r2SCAN+D3(BJ) predicts that an As1 Bi3 S3(010) slab in P2_1/m (4.1 Å thick film) has a surface energy σ of 0.34 J m⁻². HSE06 gives a neutral N-site vacancy (site 3 of 5) in Al5 In1 N5 P1 in Cm (supercell of 36 atoms) a computed maximum gap around the Fermi energy of 0.617 eV and a computed ε(lowest unoccupied) − ε(highest occupied) of 0.000 eV. r2SCAN predicts that a Nb1 Ti5 Zn6(001) slab in Immm (17.8 Å thick film) (remark: doubtful) has a surface energy σ of 1.77 J m⁻². r2SCAN predicts that a neutral As-site vacancy in As1 Ga2 N1 in R3m (supercell of 28 atoms) has a mean outward displacement of first-shell atoms from the defect site of -0.205 Å and a greatest distance moved by any host atom of 0.453 Å. r2SCAN+D3(BJ) gives Zr substituting for Ti in TiSn2S2Se4 in P-3m1 (1 in 4) a computed ε(lowest unoccupied) − ε(highest occupied) of 0.179 eV. PBEsol+D3 predicts that a sheet of In2S2Se has an ionization potential of 6.51 eV. HISS+SOC gives the (110) surface of MgYHgTl in F-43m (7.6 Å film) a computed E_gap of 0.00 eV. HISS predicts that rhombohedral neodymium oxide fluoride has a computed E_gap of 5.99 eV. LDA predicts that a Fe5 Pd7(100) slab in C2/m (19.8 Å thick film) has an electron work function of 4.47 eV. PBEsol predicts that a neutral O interstitial in Al6 Nb1 Ti5 in Immm (36 atoms per supercell, pure elements as reference) has a formation energy of -3.67 eV. PBEsol predicts that Ca2 Cs1 I1 O6 in R3 has a polycrystalline shear modulus in the Voigt-Reuss-Hill approximation of 28.63 GPa, a Young's modulus E in the Hill approximation of 75.81 GPa, a single-crystal elastic constant C11 of 119.2 GPa, a single-crystal elastic constant C12 of 52.28 GPa, a single-crystal elastic constant C13 of 47.56 GPa and a single-crystal elastic constant C33 of 113.5 GPa. r2SCAN gives a Fe atom occupying a Pt lattice site in a sheet of platinum(IV) sulfide (x_Fe = 8.33%) a M_tot per cell of 2 μB and a largest on-site spin moment of 2.126 μB. BEEF-vdW gives Cu6 La2 P3 in P-62m (remark: doubtful: it includes the strain energy of another functional's geometry) a heat of formation of -0.58 eV per atom. HSE06+D3 predicts that O2 S1 Se1 Te2 in Pm has a ρ_calc of 5.384 g cm⁻³, a mean NN distance of 2.121 Å, an average distance from Se to its 2 nearest neighbors of 2.595 Å and an average distance from S to its 2 nearest neighbors of 2.487 Å. HISS gives Al1 Zn7 in I4/mmm a computed E_gap of 0.00 eV. PET-OMat-S (machine-learned potential) gives a Co2 Cu1 Pt2(110) slab in Imm2 (6.4 Å thick film) a surface energy σ of 1.66 J m⁻².